Computed values

When orthorhombic Al2CuNi2Ti in Amm2 is calculated with r2SCAN, the N(E) within ~0.4 eV of E_F is 0.668 states/eV per atom.

When triclinic C3Mo2Ti2 in P-1 is calculated with HSE06, the N(E) within ~0.4 eV of E_F is 0.350 states/eV per atom.

When PtCo3 in Fmmm is calculated with MACE-MPA-0 (machine-learned potential), the volume is 12.3 Å³/atom.

We ran r2SCAN+SOC on a platinum atom occupying a copper lattice site (site 4 of 4) in tetragonal Ag3Cu2 in P4mm (1 out of 16) (remark: doubtful: it includes the strain energy of another functional's geometry) and found that its energy of substitution is -0.68 eV.